Computed values

crystal  symmetry  system  method  remark  result
L12 PtNi3  Pm-3m  -2% biaxial strain in the (110) plane  PET-OMat-S (machine-learned potential)  -  average volume per atom 11.8 Å³/atom
Al2 Te5  I4/m, no. 87  -  PET-OMAD-S (machine-learned potential)  -  average volume per atom 30.4 Å³/atom
Mg1 Si4 Sr1  P6/mmm, no. 191  -  MS1  -  average volume per atom 19.8 Å³/atom
In2 Sb1  P6₃/mmc, no. 194  -  WC  -  mean density of states in a window of roughly ±0.4 eV centred on EF 0.400 states/eV per atom
CaYTiPt2  I-4m2  -  r²SCAN+SOC  -  average volume per atom 22.9 Å³/atom
C2 In1 O6 Rb1  R3̄, no. 148  -  r²SCAN  -  effective mass of electrons 0.85 m₀
ZrNbRu  I4mm  -  r²SCAN  -  average volume per atom 17.7 Å³/atom
Zr₂InN MAX phase  -  -  HSE06  without LO-TO splitting  highest-frequency Γ mode without LO–TO splitting 529 1/cm
Al1 As4 In2 Sb1  R3m, no. 160  -  rev-vdW-DF2  -  mean density of states in a window of roughly ±0.2 eV centred on EF 0.148 states/eV per atom
Pt1 V5  Cmmm, no. 65  -  r²SCAN+rVV10  -  mean density of states in a window of roughly ±0.2 eV centred on EF 0.793 states/eV per atom
Rb2LiBi  Cmcm  -2% biaxial strain in the (001) plane  DSH  -  calculated electronic band gap 1.27 eV
Ge1 Hg2 Te4  I4̄, no. 82  under +3.38% shear between [001] and [100]  MACE-MPA-0+D3(BJ) (machine-learned potential)  -  strain energy 2.094 meV atom⁻¹; shear stress σs 0.614 GPa
Ir1 La1 Sn3  I4mm, no. 107  -  N12  -  average volume per atom 24.4 Å³/atom
Ag2 Bi2 O2 S1 Se1  P4mm, no. 99  -  LDA  -  mh* (harmonic average over directions) 0.406 m₀
ordered W₀.₅Mo₀.₅Se₂  Cm, no. 8  -  optB88-vdW  -  min. optical phonon freq. at Γ (imag. as negative) 98.42 1/cm
Cu2 Hg1 S2 Sn1 Te2  Fmm2, no. 42  -  HISS  doubtful  calculated Eg^dir 0.772 eV
Ga1 Hg1 In1 Te4  I4̄, no. 82  -  PBEsol  -  average volume per atom 32.6 Å³/atom
Ba1 Bi1 Cd1 H1  P3m1, no. 156  -  LAK  -  mh* (harmonic average over directions) 0.135 m₀
NbRu2RhAl2  P4mm  -  r²SCAN  -  lattice constant a 3.062 angstrom; lattice parameter c 9.092 angstrom; mass per unit volume 8.805 g/cc; mean nearest-neighbour distance 2.607 angstrom
ordered Mg₀.₅Cd₀.₅O  Pmmn, no. 59  -  LDA  doubtful: it includes the strain energy of another functional's geometry  ΔHf -2.09 eV per atom
Ga4CO4  I-4  -  LDA  -  calculated Eg^dir 2.073 eV
Al1 B2 Ga2 Sb5  Cm, no. 8  -  MACE-MPA-0 (machine-learned potential)  -  ΔHf 0.15 eV per atom
MgLuNS  P4/mmm  -  r²SCANh  -  calculated electronic band gap 1.73 eV
Co3 Si1  P6₃/mmc, no. 194  biaxial ε∥ = +2%, (101̄0) plane  r²SCAN  without LO-TO splitting  highest-frequency Γ mode without LO–TO splitting 358 1/cm
Hg3SeTe2  C2  -  LDA  -  calculated electronic band gap 0.82 eV
Cs1 In1 S2  R3̄m, no. 166  -  AM05  without LO-TO splitting  highest-frequency Γ mode without LO–TO splitting 273 1/cm
Cu1 Ir1 Mo3 Ti3  R3, no. 146  -  PET-MAD-S 1.6 (machine-learned potential)  -  ΔHf -0.25 eV per atom
Cd1 Pt1 Sc1  I4mm, no. 107  fixed ScPtAu cell  rev-vdW-DF2  -  mean density of states in a window of roughly ±0.2 eV centred on EF 0.329 states/eV per atom; average Fermi velocity 5.300 10⁵ m/s
Mn8N  Fm-3m  -  r²SCAN+SOC  -  mean density of states in a window of roughly ±0.2 eV centred on EF 0.928 states/eV per atom; maximum local spin moment 3.860 Bohr magnetons; max. abs. orbital moment on a single atom 0.003 Bohr magnetons
Ga4 Ge1 S1 Te6  P3̄m1, no. 164  -  LDA  doubtful: it includes the strain energy of another functional's geometry  ΔHf -0.16 eV per atom
Bi1 Sb1 Sc2 Ti2  I4mm, no. 107  -  PBEsol  -  mean density of states in a window of roughly ±0.2 eV centred on EF 1.117 states/eV per atom
Ag4Pb2S2Te3Se  P1  -  PBEsol  -  mean density of states in a window of roughly ±0.4 eV centred on EF 0.590 states/eV per atom